SevenNet-0 (machine-learned potential) predicts that SnSi5 in P3m1 has a volume of 22.3 Å³/atom.

PBEsol gives AuSbO2 in P3m1 (remark: doubtful) a mean electron effective mass of 0.88 m_e.

PBE+U predicts that WVO3F2 in Cmcm has a formation energy of -2.51 eV/atom.

GLLB-SC predicts that PbZrO2Se in P4/mmm (at 7.5 GPa) has a calculated band gap of 1.69 eV.

PBE+U gives Gd3MnB5Si2 in Cmcm a net magnetic moment of 1.90 μB/atom.

PBE gives Fe6Co2PtNi3 in Pm (+1.2% biaxial strain in the (001) plane) a density of states within about 0.4 eV of the Fermi level of 0.946 states/eV per atom, a spin polarisation near the Fermi level of -48.18 %, a largest spin moment on one atom of 2.706 μB, an energy relative to the unstrained cell of 1.664 meV/atom and a mean in-plane stress, positive in tension of 1.981 GPa.

PBEsol gives LaTiO3 in P3m1 (on the lattice of LaScO3) a density of states at the Fermi level of 0.520 states/eV per atom and a spin polarisation near the Fermi level of 95.68 %.

PET-MAD-S 1.6 (machine-learned potential) predicts that ordered NbW0.75Mo0.25 in Pm has a bulk modulus of 164 GPa.

PBE predicts that Ta4WC5 in I4/m (+1.5% uniaxial strain along [001]) has a lattice constant a of 7.024 Å, a lattice constant c of 4.519 Å, a density of 14.41 g/cm³, a mean distance to the nearest neighbour of 2.206 Å, a shortest distance from Ta to its first shell of neighbours of 2.202 Å and a longest distance from Ta to its first shell of neighbours of 2.260 Å.

r2SCAN+SOC gives a sheet of hafnium diselenide (+1% biaxial strain in its plane) an energy relative to the unstrained cell of 2.786 meV/atom and a mean in-plane stress, positive in tension of 1.128 N/m.

LDA gives Cs2CuSbF6 in P4/mmm (remark: doubtful: the gap is so narrow that the bands may be crossed or inverted) a calculated smallest direct gap of 0.047 eV.

EAM (force field) predicts that CoAg3 in Pmmm (remark: without LO-TO splitting) has a highest zone-center phonon frequency of 205 cm-1.

HSE06@PBE gives AgZn2GaO4 in P2/m (+2.4% uniaxial strain along [001]) a calculated smallest direct gap of 2.430 eV.

PET-OMat-S+D3(BJ) (machine-learned potential) gives Bi2Te2Se in R3m (+1.6% uniaxial strain along [1-100], other dimensions held) an energy relative to the unstrained cell of 1.601 meV/atom and a uniaxial stress, positive in tension of 0.984 GPa.

PBEsol gives westerveldite (iron arsenide) (+1.5% biaxial strain in the (001) plane) a longest distance from Fe to its first shell of neighbours of 2.453 Å and a strain normal to the (001) plane of -1.176 %.

PBEsol gives SnGeSiSe6 in P2 (+1.6% biaxial strain in the (100) plane) an energy relative to the unstrained cell of 1.837 meV/atom and a mean in-plane stress, positive in tension of 0.537 GPa.